r2SCAN+rVV10 run on initially unpassivated iridium (111) surface with oxygen adsorbed to an areal density of 23.6 atoms/nm², reaction O(g) → O(surface), surface unit cell of 0.76 nm² (remark: this method missed its lab check; a rebuilt layer, which a real surface needn't reach; r2SCAN+rVV10's magnetism here may be an artefact) finished: mean ΔE_rxn from zero up to this coverage = -4.00 eV
r2SCAN+rVV10 run on initially bare tetragonal SrTiO3(001), TiO2-ended, after adsorbing 14.9 HCl per nm², reaction HCl(g) → HCl(surface, split or whole), 1.21 nm² cell (remark: not checked against measurements; a rebuilt layer, which a real surface needn't reach) finished: mean ΔE_rxn from zero up to this coverage = -1.03 eV, interval-averaged reaction energy (coverage from 9.9/nm² to the current coverage) = -0.52 eV
HSE06//r2SCAN+rVV10 run on initially bare α-MoO3(010), after adsorbing 0.8 HCl per nm², reaction HCl(g) → HCl(surface, split or whole), 1.29 nm² cell (remark: not checked against measurements; the slab may be too thin) finished: mean ΔE_rxn from zero up to this coverage = 0.01 eV
RPBE//r2SCAN+rVV10 run on cubic TaN(100) + 20.8 F/nm² (adsorbed on the bare surface), reaction 1/2 F2(g) → F(surface), surface unit cell of 0.77 nm² (remark: not checked against measurements; a rebuilt layer, which a real surface needn't reach; r2SCAN+rVV10's magnetism here may be an artefact; the slab may be too thin; the starting surface has a lower form) finished: mean ΔE_rxn from zero up to this coverage = -4.19 eV, interval-averaged reaction energy (coverage from 15.6/nm² to the current coverage) = -4.02 eV
RPBE//r2SCAN+rVV10 run on Cu2O(111), bare before modification, with each of 2.4 O per nm² replaced by 2 Cl, reaction O(surface) + 2 HCl(g) → 2 Cl(surface) + H2O(g), surface unit cell of 1.24 nm² (remark: not checked against measurements; a rebuilt layer, which a real surface needn't reach) finished: mean ΔE_rxn from zero up to this coverage = -2.11 eV, interval-averaged reaction energy (coverage from 0.8/nm² to the current coverage) = -1.73 eV
HSE06//r2SCAN+rVV10 run on germanium (100)-(2×1) with a single hydrogen on each dimer atom, after adsorbing 2.3 HCl per square nanometre, reaction HCl(g) → HCl(surface, split or whole), surface unit cell of 1.28 nm² (remark: r2SCAN+rVV10 missed its lab check on metals; a rebuilt layer, which a real surface needn't reach) finished: mean ΔE_rxn from zero up to this coverage = -0.36 eV, interval-averaged reaction energy (coverage from 1.6/nm² to the current coverage) = -0.21 eV
RPBE//r2SCAN+rVV10 run on bromine-modified α-Al2O3(1-102) (1.6 O/nm² of the bare surface replaced, each by 2 Br), reaction O(surface) + Br2(g) → 2 Br(surface) + 1/2 O2(g), surface unit cell of 1.22 nm² (remark: not checked against measurements; a rebuilt layer, which a real surface needn't reach) finished: mean ΔE_rxn from zero up to this coverage = 0.40 eV
r2SCAN+rVV10 run on Si(100) slab with S surface coverage of 0.8 atoms per square nanometre, built from the bare p(2×2) surface with buckled dimers, reaction 1/2 S2(g) → S(surface), surface unit cell of 1.18 nm² (remark: this method missed its lab check on metals) finished: mean ΔE_rxn from zero up to this coverage = -2.55 eV
HSE06//r2SCAN+rVV10 run on α-quartz SiO2(10-10) with 7.6 vicinal silanols per nm², after adsorbing 3.1 HCl per nm², reaction HCl(g) → HCl(surface, split or whole), surface unit cell of 1.31 nm² (remark: not checked against measurements) finished: mean ΔE_rxn from zero up to this coverage = -0.20 eV, interval-averaged reaction energy (coverage from 1.5/nm² to the current coverage) = -0.20 eV
RPBE//r2SCAN+rVV10 run on initially bare CoSi2(111), ending in a Si-Co-Si trilayer, after adsorbing 8.2 Br per nm², reaction Br(g) → Br(surface), 1.10 nm² cell (remark: not checked against measurements) finished: mean ΔE_rxn from zero up to this coverage = -2.32 eV
RPBE//r2SCAN+rVV10 run on clean rutile SnO2(110) surface with 1.6 H nm⁻² adsorbed, reaction 1/2 H2(g) → H(surface), surface unit cell of 1.29 nm² (remark: not checked against measurements; electrons probably enter the slab's conduction band, so it's sensitive to the cell and method; sensitive to the slab's thickness) finished: mean ΔE_rxn from zero up to this coverage = -1.04 eV
rev-vdW-DF2//r2SCAN+rVV10 run on rearranged form of bare C54-TiSi2(001), after adsorbing 15.3 N per nm², reaction NH3(g) → N(surface) + 3/2 H2(g), surface unit cell of 1.57 nm² (remark: not checked against measurements; a rebuilt layer, which a real surface needn't reach) finished: mean ΔE_rxn from zero up to this coverage = -0.68 eV